{"compound": "(110)-oriented half-Heusler YbPtSb surface", "system": "11.5 Å thick", "method": "HSE06", "density of states within about 0.2 eV of the Fermi level [states/eV per atom]": 0.537}
{"compound": "(100)-oriented SrIrGe3 surface", "space_group": "I4mm", "system": "6.7 Å thick", "method": "SevenNet-0 (machine-learned potential)", "surface energy [J/m2]": 0.62}